{"formula": "CaGeO3 wollastonite", "case": "V_O[0], O-rich", "xc": "HSE06 hybrid DFT", "formation energy [eV]": 3.25}
{"formula": "GeNV2", "sg": "P6_3/mmc", "case": "Vac_N[0], N-rich", "xc": "r2SCAN meta-GGA", "formation energy [eV]": 2.94}
{"formula": "CaGeLi2Se4", "sg": "I-42m", "case": "V_Se[0], Se-rich", "xc": "r2SCAN meta-GGA", "formation energy [eV]": 1.90}
{"formula": "AsBi", "sg": "R3m", "case": "V_As[0], As-rich", "xc": "r2SCAN+rVV10", "formation energy [eV]": 1.53}
{"formula": "TbReB4", "sg": "Pbam", "case": "neutral Tb vacancy, Tb-rich", "xc": "r2SCAN meta-GGA", "formation energy [eV]": 4.61}
{"formula": "CoFe7", "sg": "Im-3m", "case": "V_Fe[0], Fe-rich", "xc": "r2SCAN meta-GGA", "formation energy [eV]": 1.86}
{"formula": "O12Y4Zr3", "sg": "P-1", "case": "V_O[0], O-rich", "xc": "r2SCAN meta-GGA", "formation energy [eV]": 6.67}
{"formula": "Ag2GeTe3", "sg": "Imm2", "case": "V_Te[0], Te-rich", "xc": "r2SCAN+rVV10", "formation energy [eV]": 1.32}